Simulation summary

## Sr3AlAs3 in Cmce, -4.5% uniaxial strain along [100]
PET-OMAD-S (machine-learned potential) results
E_strained − E_unstrained: 14.15 meV/atom
applied uniaxial stress (σ > 0 for tension): -3.800 GPa

## PbMgSSe in R3m
HSE06@PBE results
remark: doubtful: the step to a band edge, which was taken from another method's bands, may not hold here
calculated band-gap energy: 2.37 eV

## hafnium cobalt palladium silicide (HfCo2PdSi4) in Pm, No. 6, -0.75% biaxial strain in the (010) plane
DFT-PBE results
volume per atom: 13.9 Å³ per atom

## Pb3S2Se in C2/m, No. 12, +1.5% shear strain between [001] and [010]
DFT-PBE results
calculated smallest direct gap: 0.449 eV